Computed values

At the SevenNet-l3i5 (machine-learned potential) level, neutral V_Si in AlCoSi (F-43m) (relative to the pure elements, supercell of 24 atoms) shows a formation enthalpy of 2.89 eV.